DFT results

- TlGeAsO<sub>6</sub> (P321): r2SCAN+rVV10 ρ 7.71 g/cc, energy above the lowest-energy combination of other phases 57 meV per atom, cohesive energy (E<sub>coh</sub>) 4.31 eV atom⁻¹